Computed values

1. monoclinic ZrO2 in P2_1/c, Mn_{Zr}, charge +2, spin 1/2, about C1 symmetry, nucleus: O with 1 Mn at 2.00 Å and 2 Zr at 2.33 to 2.50 Å, 2.0 Å from the atom with the most spin: HSE06 (remark: the ground state is unsure; may be spin-contaminated) smallest-magnitude principal value of the ¹⁷O hyperfine tensor -65.8 MHz, ¹⁷O HFC principal value Aii (second largest in magnitude) -68.9 MHz, principal component of A(¹⁷O) with the largest absolute value 313 MHz, core-polarisation term of the isotropic ¹⁷O HFCC -122 MHz
2. monoclinic HfO2 in P2_1/c, Ba_{Hf}-S_{O} pair, charge +1, spin 1/2, on the O site with 3 Hf at a mean 2.08 Å, about C1 symmetry, nucleus: O with 3 Hf at 2.04 to 2.13 Å, 2.46 Å from the atom with the most spin: HSE06 (remark: this charge is never the stable one) smallest-magnitude principal value of the ¹⁷O hyperfine tensor -14.3 MHz, ¹⁷O HFC principal value Aii (second largest in magnitude) -14.4 MHz, principal component of A(¹⁷O) with the largest absolute value -61.2 MHz, core-polarisation term of the isotropic ¹⁷O HFCC 12.8 MHz
3. rock-salt MgO, Zr_{Mg}, charge 0, spin 1, about D4h symmetry, nucleus: O with 5 Mg at 2.02 to 2.14 Å and 1 Zr at 2.21 Å, 2.21 Å from the atom with the most spin, mean of 4 alike: HSE06 smallest-magnitude principal value of the ¹⁷O hyperfine tensor 3.58 MHz, ¹⁷O HFC principal value Aii (second largest in magnitude) 4.07 MHz, principal component of A(¹⁷O) with the largest absolute value -6.36 MHz, core-polarisation term of the isotropic ¹⁷O HFCC 1.60 MHz
4. alpha-Al2O3 in R-3c, Ir on Al's site, charge -2, spin 1, about C3 symmetry, nucleus: O with 3 Al at 1.77 to 1.89 Å and 1 Ir at 2.13 Å, 2.13 Å from the atom with the most spin, mean of 3 alike: HSE06 (remark: this charge is never the stable one) smallest-magnitude principal value of the ¹⁷O hyperfine tensor -18.2 MHz, ¹⁷O HFC principal value Aii (second largest in magnitude) -18.7 MHz, principal component of A(¹⁷O) with the largest absolute value -33.2 MHz, core-polarisation term of the isotropic ¹⁷O HFCC 3.29 MHz